First-principles data

According to HSE06 on r2SCAN+rVV10 geometries, a free-standing (100) slab of antipolar orthorhombic (Pbca) HfO2 with 6 cation layers (NH3 adsorbed on both surfaces at 2 per 26 Å² each, indexed to lattice parameters 10.0, 5.2 and 5.0 Å) (remark: not checked against measurements; the bare film is only metastable) has a mean NH3 uptake energy per molecule, relative to the adsorbate-free film (negative if downhill) of -1.077 eV. At the r2SCAN+rVV10 level, a slab model of the orthorhombic Pca21 ZrO2 (100) surface (free-standing, 6 cation layers) (peroxide-type oxygen adsorption on both sides, 1 O per side per 26 Å² cell, polar c-axis) (remark: not checked against measurements; the bare film is only metastable; it may have no barrier to the lower form; only metastable) shows a chemisorption energy per O from O2 as a peroxo species on the bare film (negative when favoured) of -0.061 eV and an ionisation potential shift relative to the clean slab (measured from the bulk valence band maximum, averaged over the two faces) of -0.09 eV. At the PBEsol on r2SCAN+rVV10 geometries level, a slab model of the orthorhombic Pca21 Hf0.5Zr0.5O2 (101) surface (free-standing, 4 cation layers) (polar axis along c, alternating Hf and Zr planes, 3 H2O adsorbed on each surface and 1 H⁺ transferred from the positive to the negative surface per 37 Å² cell) (remark: not checked against measurements; the bare film is only metastable) shows an energy change per cell on H2O uptake, relative to the bare film (negative if favourable) of -8.655 eV.